RPBE at r²SCAN's lattice predicts that a silicon-on-yttrium substitution next to a fluorine-on-oxygen substitution in bixbyite Y2O3 (charge +2, C1 symmetry) has an average Si–O bond length over 4 bonds to the defect Si of 1.699 Å and an average F–Y bond length over 3 bonds to the defect F of 2.281 Å.